DFT results

the reaction GeH2(NH3)(g) + e⁻ → GeH(NH3)⁻(g, weakly bound fragment complex) + H(g) was studied in PBE0-D3(BJ)//ωB97X-D3(BJ) (remark: not checked against measurements), where its thermochemical threshold energy at 0 K equals 2.33 eV.

Within CCSD(T)//ωB97X-D3(BJ), dissociative ionization of gas-phase WBr4 by electron impact to give WBr3⁺ + Br + 2e⁻ (remark: not checked against measurements; a ground state's spin is unsure) is found to have a thermochemical threshold energy at 0 K of 11.17 eV.

the gas-phase dissociative electron attachment e⁻ + SiF2(OSiMe3) → SiF(OSiMe3)⁻ + F was studied in ωB97M-V//ωB97X-D3(BJ) (remark: not checked against measurements), where its thermochemical threshold energy at 0 K equals 4.37 eV.

the dissociative (e,2e) ionization of gas-phase W(CO)4(PF3) to PF3⁺ and neutral W(CO)4 was studied in PBE0-D3(BJ)//ωB97X-D3(BJ) (remark: not checked against measurements), where its thermochemical threshold energy at 0 K equals 13.02 eV.

Within PBE0-D3(BJ)//ωB97X-D3(BJ), the gas-phase dissociative ionization e⁻ + AlMe(OH2) → Al(OH2)⁺ + CH3 + 2 e⁻ (remark: not checked against measurements) is found to have a thermochemical threshold energy at 0 K of 8.07 eV.

Within CCSD(T)//ωB97X-D3(BJ), the gas-phase DEA reaction YCl3(C2H4) + e⁻ → YCl2(C2H4) + Cl⁻ (remark: not checked against measurements) is found to have a thermochemical threshold energy at 0 K of 1.39 eV.

the ionizing collision of an electron with a free MoF4Cl2 molecule producing MoF4Cl + Cl⁺ + 2e was studied in CCSD(T)//ωB97X-D3(BJ) (remark: not checked against measurements; some of this molecule's thresholds have a large triples correction), where its thermochemical threshold energy at 0 K equals 14.67 eV.

Within PBE0-D3(BJ)//ωB97X-D3(BJ), the gas-phase dissociative electron attachment e⁻ + GaH(OMe)2 → Ga(OMe)2⁻ + H (remark: not checked against measurements) is found to have a thermochemical threshold energy at 0 K of 1.12 eV.

Within ωB97M-V//ωB97X-D3(BJ), the gas-phase dissociative electron attachment e⁻ + nPrCOOH → CH3CH2CH2CO⁻ + OH (parent molecule: butyric acid) (remark: not checked against measurements) is found to have a thermochemical threshold energy at 0 K of 4.24 eV.

Within ωB97M-V//ωB97X-D3(BJ), e + AlH(C2H3) → AlH + C2H3⁻ (dissociative attachment, gas phase) (remark: not checked against measurements) is found to have a thermochemical threshold energy at 0 K of 1.49 eV.

Within B2GP-PLYP-D3(BJ)//ωB97X-D3(BJ), dissociative ionization of gas-phase AlCl2(OH2) by electron impact to give AlCl(OH2)⁺ + Cl + 2e⁻ (remark: not checked against measurements) is found to have a thermochemical threshold energy at 0 K of 10.98 eV.

the gas-phase dissociative electron attachment e⁻ + AlMe3(CO) → AlMe2(CO)⁻ + CH3 was studied in PBE0-D3(BJ)//ωB97X-D3(BJ) (remark: not checked against measurements), where its thermochemical threshold energy at 0 K equals 2.20 eV.

Within PBE0-D3(BJ)//ωB97X-D3(BJ), the gas-phase dissociative electron attachment e⁻ + GeHEt2 → GeEt2⁻ + H (remark: not checked against measurements) is found to have a thermochemical threshold energy at 0 K of 1.66 eV.

the gas-phase dissociative electron attachment e⁻ + SiH(OMe)3 → Si(OMe)3 + H⁻ was studied in ωB97M-V//ωB97X-D3(BJ) (remark: not checked against measurements), where its thermochemical threshold energy at 0 K equals 3.41 eV.

Within PBE0-D3(BJ)//ωB97X-D3(BJ), the gas-phase dissociative electron attachment e⁻ + MeCH=NH → CH3CHN + H⁻ (parent molecule: ethanimine) (remark: not checked against measurements) is found to have a thermochemical threshold energy at 0 K of 3.08 eV.

Within CCSD(T)//ωB97X-D3(BJ), the reaction HfCl3(OSiH3)(g) + e⁻ → HfCl2(OSiH3)⁻(g) + Cl(g) (remark: not checked against measurements) is found to have a thermochemical threshold energy at 0 K of 3.97 eV.